With PBEsol+D3, we obtain for ordered Mg0.25Cd0.75S0.5Se0.5 [No. 156] a V/N of 25.1 Å3/atom.
Calculations on GeSn2N4 [No. 6] (at 6 GPa) with DFT (PBEsol) yield a V/N of 14.0 Å3/atom.